Computed values

Task: estimate the r2SCAN+rVV10 result for a surface Al atom (bonded to 8 Al, and to W of the adsorbate; 0.1 Å below the adsorbate-free surface's top heavy atom; one of 3 alike) beside the adsorbed product of the step W(CO)5* → W(CO)4* + CO* (earlier: W(CO)6 dissociates at its bond to CO) on uncovered (111) face of aluminum (coverage = 0.91/nm2) (remark: the product may have lower forms).
Answer: shortest Al–Al bond 2.73 Å, upper end of the Al–Al bond-length range 2.83 Å and Al–W bond length to the adsorbate 2.67 Å